{"formula": "gas-phase dissociative electron attachment e⁻ + VH(NHMe)3 → V(NHMe)3 + H⁻", "xc": "CCSD(T)//ωB97X-D3(BJ)", "remark": "not checked against measurements; some of this molecule's thresholds have a large triples correction", "thermochemical threshold at 0 K [eV]": 1.86}
{"formula": "the gas-phase dissociative electron attachment e⁻ + LaEt2(OH) → LaEt2 + OH⁻", "xc": "B2GP-PLYP-D3(BJ)//ωB97X-D3(BJ)", "remark": "not checked against measurements", "thermochemical threshold at 0 K [eV]": 3.62}
{"formula": "the gas-phase dissociative ionization e⁻ + MoF5(SH) → MoF5⁺ + SH + 2 e⁻", "xc": "CCSD(T)//ωB97X-D3(BJ)", "remark": "not checked against measurements; some of this molecule's thresholds have a large triples correction", "thermochemical threshold at 0 K [eV]": 11.42}
{"formula": "gas-phase dissociative electron attachment e⁻ + Hf(OMe)4(py) → Hf(OMe)3(py) + OCH3⁻", "case": "py: pyridine", "xc": "r2SCAN-D4//ωB97X-D3(BJ)", "remark": "not checked against measurements", "thermochemical threshold at 0 K [eV]": 2.64}